Calculated properties

PZT 50/50 (R3m), substitutional phosphorus impurity at the zirconium site / hybrid DFT (HSE06) (remark: this charge state isn't settled) / nearest-neighbour P–O distance, charge state +1 1.54 Å / P dopant offset from the lattice site at q = +1 0.59 Å / nearest-neighbour P–O distance, charge state 0 1.53 Å / P dopant offset from the lattice site at q = 0 0.59 Å / nearest-neighbour P–O distance, charge state -1 1.62 Å / P dopant offset from the lattice site at q = -1 0.46 Å
ordered Hf$_{0.5}$Zr$_{0.5}$O$_{2}$ (P$\bar{1}$), substitutional phosphorus impurity at the hafnium site, alloy with ordered site occupancies / hybrid DFT (HSE06) / nearest-neighbour P–O distance, charge state +1 1.52 Å / P dopant offset from the lattice site at q = +1 0.68 Å / nearest-neighbour P–O distance, charge state -1 1.63 Å / P dopant offset from the lattice site at q = -1 0.60 Å
monoclinic zirconia, phosphorus interstitial defect / DD-RSH-CAM / nearest-neighbour P–O distance, charge state +5 1.52 Å / nearest-neighbour P–O distance, charge state +3 1.57 Å / nearest-neighbour P–O distance, charge state +1 1.66 Å / nearest-neighbour P–O distance, charge state -1 1.71 Å / nearest-neighbour P–Zr distance, charge state -3 2.47 Å
tetragonal BaTiO3 (P4mm), P on Ba's site / DFT (r2SCAN) (remark: the perfect host is probably unstable at 0 K) / nearest-neighbour P–O distance, charge state +3 1.45 Å / P dopant offset from the lattice site at q = +3 1.24 Å / nearest-neighbour P–O distance, charge state +1 1.65 Å / P dopant offset from the lattice site at q = +1 1.15 Å
corundum-type gallium oxide, substitutional phosphorus impurity at the oxygen site / hybrid DFT (HSE06) / nearest-neighbour P–O distance, charge state +3 1.64 Å / P dopant offset from the lattice site at q = +3 1.32 Å / nearest-neighbour P–O distance, charge state +1 1.71 Å / P dopant offset from the lattice site at q = +1 0.87 Å / nearest-neighbour P–Ga distance, charge state -1 2.15 Å / P dopant offset from the lattice site at q = -1 0.06 Å
macedonite (lead titanate), substitutional phosphorus impurity at the oxygen site, substitutional site 1b, coordination number 1 with Ti ligands, mean bond length at the site 1.76 Å / hybrid DFT (HSE06) / nearest-neighbour P–O distance, charge state +7 1.54 Å / P dopant offset from the lattice site at q = +7 2.56 Å / nearest-neighbour P–Ti distance, charge state -1 2.25 Å / P dopant offset from the lattice site at q = -1 0.12 Å
rutile titanium dioxide (P4$_{2}$/mnm), phosphorus interstitial defect / DD-RSH-CAM (remark: this charge state isn't settled) / nearest-neighbour P–O distance, charge state +5 1.52 Å / nearest-neighbour P–O distance, charge state +4 1.52 Å
YAG (YAG) (Ia$\bar{3}$d), substitutional phosphorus impurity at the oxygen site / DFT (r2SCAN) / nearest-neighbour P–O distance, charge state +5 1.59 Å / P dopant offset from the lattice site at q = +5 1.67 Å / nearest-neighbour P–O distance, charge state +3 1.61 Å / P dopant offset from the lattice site at q = +3 0.92 Å / nearest-neighbour P–O distance, charge state +1 1.78 Å / P dopant offset from the lattice site at q = +1 0.68 Å